First-principles data

| crystal | space group | case | functional | Na vacancy migration barrier along the lowest-energy path (machine-learning potential) [eV] |
|---|---|---|---|---|
| GdNaSiSe4 | Pnma, no. 62 | ion: Na, by: vacancy, directions: 1 | a learned potential (on structures that it relaxed and DFT didn't) | 0.55 |